Formula	Space group	System	Method	Remark	Result
HfPt2Ag	I4/mmm, No. 139	-	HSE	-	Θ_D (elastic) 296.8 K
Ca2Mg2Se3S	Amm2, No. 38	-	HSE	-	ΔH_f -1.76 eV atom⁻¹
SnGe2C	R3m, No. 160	-	PET-OMAD-S (machine-learned potential)	without LO-TO splitting	highest-frequency Γ mode without LO–TO splitting 598 cm^-1
Cs2TeO4	I4/mmm, No. 139	on the lattice of Rb2TeO4	r²SCAN+D3(BJ)	-	ε(0) 14.2
Mo7Cu	P4/mmm, No. 123	on the lattice of Mo7Ag	HSE	-	calculated band gap 0.00 eV
Pd2CdCu3	P4/mmm, No. 123	-	PET-OMat-S (machine-learned potential)	without LO-TO splitting	highest-frequency Γ mode without LO–TO splitting 201 cm^-1
Zr3Hg	Pm-3n	-	GGA-PBEsol	-	B_0 117 GPa
Mg2ZrS3O	Cm, No. 8	-	GGA-PBEsol	-	speed of sound (shear waves, polycrystal) 2.658 km/s; Θ_D (elastic) 317.5 K